AlBaCu2 (space group R-3m), (11-20) slab, 12.8 Å film
functional: DFT (PBEsol)
remark: doubtful
electronic density of states near the Fermi level (within about 0.2 eV): 0.765 states/eV per atom

Cu3Pd13 (space group Amm2), neutral antisite Pd on the Cu sublattice (next to 2 Cu and 10 Pd), 32-atom cell
functional: DFT (PBEsol)
electronic density of states near the Fermi level (within about 0.4 eV): 1.486 states/eV per atom

MgHfNiZn (space group F-43m)
functional: DFT (LDA)
electronic density of states near the Fermi level (within about 0.2 eV): 0.554 states/eV per atom
mean carrier speed at the Fermi energy: 4.021 10⁵ m/s

TaVMo, (100) film, about 8 Å thick (on the ordered crystal's own axes), with Cr for the outermost V
functional: rMS-RPBEl
electronic density of states near the Fermi level (within about 0.2 eV): 0.837 states/eV per atom
spin polarization near EF: 23.30 %
maximum atom-resolved spin moment: 2.935 μ_B

β-HgS (space group F-43m), Au substituting for Hg, 1 in 27
functional: r2SCAN+D3(BJ)
remark: doubtful
net spin magnetic moment per cell: 0.316 μ_B
maximum atom-resolved spin moment: 0.060 μ_B

AuPdSb2Sn6 (space group C2), (100) slab, 11.6 Å film
functional: MGGAC
remark: doubtful: the cells may differ in a second way, such as a distortion that only some of them made, so their differences needn't come from the stated change
work function: 4.4 eV

SrCaCr2O8 (space group I-4m2), neutral Cr vacancy (site 2 of 2), 36-atom cell, from the pure elements
functional: r2SCAN+rVV10
remark: doubtful: it includes the strain energy of another functional's geometry
E_f: 15.3 eV

Bi3La8SeTe4 (space group R-3m), Sb substituting for Bi, 1 in 6
functional: DFT (r2SCAN)
substitutional energy: -0.6 eV